DFT-r2SCAN predicts that MgSn2Se3 in Immm has a formation energy of -0.71 eV per atom.
DFT-PBEsol predicts that Pb2Cd5SeTe6 in R3m has a formation energy of -0.31 eV per atom.